crystal & symmetry & case & theory & result \\
\hline
Si2N2O & Cmc21 & interstitial H, charge -1, C1 symmetry & PBEsol at r²SCAN's lattice & H-Si bond distance at the defect site 1.542 Å \\
alpha-quartz silicon dioxide & - & S_O-Hᵢ associate, charge state -1, C1 symmetry & r²SCAN & H-Si bond distance at the defect site 1.482 Å; net integrated spin magnetization 0 μ_B \\